First-principles data

* orthorhombic TiMnBe (space group Imma, no. 74): r2SCAN meta-GGA formation energy from the elements -0.1 eV/atom